Calculated properties

| Formula | Symmetry | System | Functional | Hole mass (harmonic mean over directions) [m_e] |
|---|---|---|---|---|
| MoSeS (molybdenum sulfoselenide) | P-3m1, trigonal | (0001)-plane biaxial strain: +0.8% | DFT (LDA) | 0.806 |